DFT results

compound	space group	case	functional	remark	vacuum work function [eV]
AuIn₂Pd₂	-	(100) thin film, roughly 11 angstroms thick, using the ordered phase's crystallographic axes	TM	-	4.24
La3In2Ge	P-3m1	(10-10) surface, 14.0 Å film	AM05	-	2.59
MnCu4S5	I-4	(100) surface, 12.1 Å film	BEEF-vdW	-	5.86
Bi₄Sc₅Se	-	(001) thin film, ca. 15 Å thick, in the ordered crystal's own setting, outermost Bi sites occupied by In	DFT-PBEsol	-	4.58
(100) orthorhombic PtSi₂Zr₂ surface	Immm	7.6 Å thick film	hybrid DFT (HSE06)	-	4.06
AlNZr₃	-	(110) thin film, roughly 10 Å in thickness, outermost Al sites occupied by Zn	DFT-PBEsol	-	3.23
(001) cubic BaGePd surface	P2₁3	13.5 Å thick film	hybrid DFT (HSE06)	-	2.96
FeIr5	Cm	(010) surface, 6.8 Å film	DFT (LDA)	-	4.68
(110) cubic Co₂MnTa surface	Fm3̄m	6.2 Å thick film	r²SCAN+rVV10	-	4.77
Pd3AuZn4	P4/mmm	(110) surface, 10.2 Å film	DFT (r2SCAN)	-	4.61
(110) cubic Mo₃Ti surface	Fm3̄m	11.0 Å thick film	DFT (LDA)	-	4.74
(010) monoclinic S₆Sc₅ surface	C2/m	5.4 Å thick film	hybrid DFT (HSE06)	-	3.29
(110) monoclinic Mo₈Ta₃ surface	C2/m	8.3 Å thick film	hybrid DFT (HSE06)	-	3.95
(110) tetragonal Nb₄RuTa₅ surface	P4/mmm	9.1 Å thick film	DFT-PBEsol	-	4.63
UCuBi2	P4/nmm	(100) surface, 6.8 Å film	mTASK	not the ground state	3.47
(010) monoclinic AsSc₄Te₄ surface	C2/m	6.0 Å thick film	DFT (r2SCAN)	-	4.09
Ir₂PtTi₃	-	(101) thin film, approximately 11 Å in thickness, {301}-oriented in the parent tetragonal frame, rhodium in place of the outermost iridium	vdW-DF2	-	4.48
(001) monoclinic Ag₂Au₆Mn surface	C2/m	16.4 Å thick film	DFT (LDA)	-	4.50
(010) monoclinic Cu₇Pt₅ surface	C2/m	12.1 Å thick film	DFT (r2SCAN)	-	4.78
(112̄0) hexagonal AlNTaTi surface	P6̄m2	6.0 Å thick film	DFT-PBEsol	-	3.65
MgPd₂Zr	-	(110) thin film, roughly 9 Å in thickness, outermost Mg sites occupied by Sn	hybrid DFT (HSE06)	-	4.14
(101) tetragonal As₄BaCo₆ surface	I4/mmm	3.7 Å thick film	DFT-PBEsol	doubtful	4.07
AgW₆	-	(110) thin film, parent-cubic {521} orientation, thickness of about 8 Å, with replacement of the outermost tungsten by rhenium	hybrid DFT (HSE06)	-	4.36
(112̄0) trigonal C₄HfSi₂Ta surface	P3m1	4.9 Å thick film	hybrid DFT (HSE06)	-	3.71